{"compound": "wurtzite AlN", "space_group": "P63mc", "system": "Si on Al's site, charge +1, no free-carrier scattering, 1e20 defects/cm³", "method": "HSE06 (partly with r2SCAN force constants) + T-matrix and Boltzmann transport", "remark": "the same calculation in r2SCAN missed its lab check on dopants that give free carriers; the defect's scattering is probably a little low", "κ_L (⊥ c, 300 K) [W/mK]": 313, "lattice thermal conductivity along the c axis at 300 K [W/mK]": 285}